Calculated properties

Calculations on hexagonal ordered Al0.25In0.75 (P63/mmc) with vdW-DF-C09 yield a ΔE_f of 0.1 eV per atom.
Calculations on orthorhombic Ta3VNb2Ru2 (Fmmm) with HSE yield a ΔE_f of -0.3 eV per atom.
With DFT-LDA, we obtain for trigonal BaSbAsO6 (P312) a ΔE_f of -2.1 eV per atom.
Calculations on cubic magnesium hexafluorostannate (MgSnF6) (Fm-3m) with mBEEF yield a ΔE_f of -3.1 eV per atom.
With SCAN, we obtain for orthorhombic Hg4SSeTe2 (Amm2) (remark: doubtful: it includes the strain energy of another functional's geometry) a ΔE_f of -0.1 eV per atom.
Calculations on tetragonal CsRbTe (P42/mmc) with PET-OMAD-S (machine-learned potential) yield a ΔE_f of -1.0 eV per atom.
Calculations on monoclinic Ac2NSeI (C2/m) with r²SCAN yield a ΔE_f of -2.0 eV per atom.
Calculations on ReB2-type ruthenium diboride with r2SCAN+SOC yield a ΔE_f of -0.3 eV per atom.